Simulation summary

| Compound | Space group | System | Method | Remark | Result | experimental value |
|---|---|---|---|---|---|---|
| Hf2Zr4CP5 | P3m1 | - | SevenNet-0 (machine-learned potential) | - | elastic modulus C44 99.78 GPa; ν_VRH 0.296; longitudinal wave velocity of the polycrystalline aggregate 5.683 km s⁻¹; transverse sound velocity v_t of the polycrystalline aggregate 3.058 km s⁻¹; Debye temperature derived from elastic moduli 392.3 K | - |
| ordered In0.5Ga0.5N | R3m | pressurized to 1 GPa | GGA-PBEsol | - | volume 13 Å3/atom | - |
| Ba3WSe6 | Fm-3m | - | r²SCAN | doubtful | mean density of states in a window of roughly ±0.2 eV centred on E_F 0.302 states/eV per atom | - |
| rock-salt InN | Fm-3m | - | AM05 | - | bulk modulus B_0 178 GPa | bulk modulus 163 GPa (rock-salt, high-pressure phase, zero-pressure value, energy-dispersive XRD) |
| LaYO3 | P3m1 | - | GGA-PBEsol | - | enthalpy of formation -3.5 eV per atom | - |
| Au3AsSe4 | I-42m | - | GGA-PBE | - | enthalpy of formation 0.0 eV per atom | - |
| CdBe2N2 | P-3m1 | - | GW (G₀W₀@LDA) | - | calculated minimum direct energy gap 2.785 eV | - |
| Ba2SrSn3O9 | P4/mmm | - | SevenNet-0 (machine-learned potential) | without LO-TO splitting | highest phonon wavenumber at q = 0 (without LO–TO splitting) 691 1/cm | - |
| TiTaRe2 | Pmmm | +2% equibiaxial strain in (010), other strain components zero | r²SCAN | - | mean density of states in a window of roughly ±0.2 eV centred on E_F 0.482 states/eV per atom | - |
| CdSbS2Br | C2/m | uniaxially strained by -1.5% along [100] | r²SCAN | without LO-TO splitting | highest phonon wavenumber at q = 0 (without LO–TO splitting) 323 1/cm | - |
| TiMnSi2 | P2_1 | uniaxial [001] strain of +1%, laterally clamped | GGA-PBEsol | - | total magnetic moment per atom 0.1 μ_B/atom | - |
| KLaTi2O6 | Pmm2 | in the KLaHf2O6 lattice | GGA-PBEsol | - | mean nearest-neighbor separation 2.072 Å; average nearest-neighbor distance at the 6-coordinate Ti site 2.062 Å | - |
| AlCu | P-6m2 | in the TiCu lattice | GGA-PBEsol | - | mean density of states in a window of roughly ±0.2 eV centred on E_F 0.261 states/eV per atom; mean magnitude of the group velocity on the Fermi surface 9.778 10⁵ m/s | - |
| tetragonal BaTiO3 | P4mm | - | HSEsol | - | calculated VBM–CBM gap 3.2 eV | band gap 3.2 eV (tetragonal, approximate) |
| MnTe2 | Pa-3 | +3% (110) biaxial strain | rev-vdW-DF2 | - | mean density of states in a window of roughly ±0.4 eV centred on E_F 0.776 states/eV per atom; spin polarization around the Fermi energy -23.60 %; highest spin magnetic moment among all atomic sites 3.506 μ_B | unstrained MnTe2 (cubic, Pa-3): ordered moment 5 μB (for Mn, 4.2 K) |
| CoAl | R-3m | FM | LDA | - | total magnetic moment per atom 0.2 μ_B/atom | - |